Calculated properties

According to HSE06+D3(BJ), ordered In0.75Ga0.25Te0.25Se0.75 (Pm) (28% unlike-species pairs, Pm ordering) (remark: doubtful: it includes the strain energy of another functional's geometry) has an energy relative to the Pm order with 39% unlike pairs of -0.168 meV/atom.